Simulation summary

| Formula | Symmetry | System | Functional | Remark | Result |
|---|---|---|---|---|---|
| Cu impurity at the Σ7 (213̄0)[0001] symmetric tilt grain boundary in hexagonal close-packed Ru | - | one solute atom per 0.61 nm² | DFT (r2SCAN) | this method missed its lab check | segregation energy from a substitutional site in bulk Ru (negative if bound) (most stable site) -0.68 eV |
| Ti2N | P42/mnm | Sn on Ti's site | RPBE on r2SCAN geometries | not checked against measurements | solution energy (against bulk Sn and bulk Ti) 3.83 eV |
| monoclinic HfO₂ | - | fluorine replacing oxygen paired with hydrogen in an interstitial position, on the O site with 3 Hf neighbours at a mean 2.08 Å, net spin 1 μB at charge +1 and 0 μB at charge 0, in a metastable form at charge 0 | DFT (r2SCAN) | one charge is never the lowest (negative U); such energies were too low in their lab check | vertical photoionization energy (electron release from charge 0) 0.54 eV |
| a-InGaZnO₄ | - | Zn atom (with a share of the trapped electrons; neighbours O at 1.91 and 1.93 Å; nearest metal In at 2.62 Å; 4.95 Å from the defect) at interstitial H (charge -1; as a hydroxyl; nearest metals In at 2.6 Å, Zn at 2.6 Å, Ga at 2.7 Å, Ga at 2.8 Å and In at 3.0 Å) | HSE06 on r2SCAN geometries | such values missed their lab check; a learned potential made the glass; metals trap two of the electrons, and in HSE06 such forms are almost never as stable as charge +1; includes a lasting rearrangement of the glass | quadrupole coupling C_Q of ⁶⁷Zn 41.6 MHz; field-gradient asymmetry η 0.16 |
| bulk solid Al₂O₃ | R-3c | etch reaction 1/2 Al2O3(s) + 3 CH3COOH(g) → Al(CH3COO)3(g) + 1.5 H2O(g) | r2SCAN+rVV10 | - | overall reaction energy per atom removed 0.47 eV |
| Al(CH3)2F adsorbed on Mo(110) | - | - | detailed balance with unit sticking on optB88-vdW//rev-vdW-DF2 | the same calculation in rev-vdW-DF2 missed its lab check on binding energies; a pose with a barely broken bond is lower; some starts fell apart, so it may be short-lived | log10 of the desorption rate constant in s⁻¹ (200 °C) -0.3; log10 of the desorption rate constant in s⁻¹ (300 °C) 2.9; log10 of the desorption rate constant in s⁻¹ (400 °C) 5.0 |
| wurtzite AlN with Zn on 8.33% of the cation sites and Si on 8.33% of the cation sites | - | (0001) film at +3% biaxial strain, one quasi-random Al40Zn4Si4N48 cell | DFT (PBEsol) | the same calculation in r2SCAN+rVV10 missed its lab check | electromechanical coupling kt² 15.2 % |
| TiO₂:Er (rutile, 2 Er_Ti + 1 V_O in 16 f.u.) | - | lowest arrangement found, stress-free, space group P1 | r2SCAN+rVV10 | not checked against measurements; the rutile cell can't hold a distortion that may lower it | effective coordination number of Er 6; largest displacement of Er from its ideal site 0.27 Å; largest displacement of O from its ideal site 0.37 Å |
| gas-phase oxidative addition Pt(CH3)2(cod) + H2O → PtH(CH3)2(cod)(OH) | - | cod: 1,5-cyclooctadiene | ωB97M-V//ωB97X-D3(BJ) | this method missed its lab check on transition metals' reaction enthalpies; the path may end in a higher isomer of the product | reaction enthalpy at 298 K 97.5 kJ/mol; Gibbs energy of reaction at 100 °C and 1 bar 152.7 kJ/mol; Gibbs energy of reaction at 200 °C and 1 bar 167.4 kJ/mol; Gibbs energy of reaction at 300 °C and 1 bar 182.1 kJ/mol; Gibbs energy of reaction at 400 °C and 1 bar 196.5 kJ/mol |
| amorphous In-Ga-Zn oxide (In:Ga:Zn = 2:3:1) | - | Zn atom (bonded to 4 O; to 5 O without the defect; 2.63 Å from the defect) at an O vacancy holding one H (charge -1; as H on metal; the missing O was bonded to 1 In, 2 Ga and 1 Zn; nearest metals Zn at 1.5 Å, Ga at 1.8 Å, Ga at 2.1 Å, Zn at 2.6 Å and In at 3.6 Å) | DFT (r2SCAN) | such values missed their lab check; a learned potential made the glass; metals trap two of the electrons, and in HSE06 such forms are almost never as stable as charge +1 | quadrupole coupling C_Q of ⁶⁷Zn 34.8 MHz; field-gradient asymmetry η 0.47 |
| isolated neutral Cd–Cd atom pair | - | lowest electronic state found | scalar-relativistic r2SCAN | - | highest occupied orbital energy (2.4 Å apart) -4.57 eV; highest occupied orbital energy (2.6 Å apart) -4.71 eV; highest occupied orbital energy (2.8 Å apart) -4.84 eV; highest occupied orbital energy (3 Å apart) -4.97 eV |
| gas-phase ion-pair formation e⁻ + BuPO3H2 → CH3CHCH2CH2P(O)(OH)2⁺ (rearranged) + H⁻ + e⁻ | - | parent molecule: butylphosphonic acid | ωB97M-V//ωB97X-D3(BJ) | not checked against measurements | thermochemical threshold energy at 0 K 8.93 eV |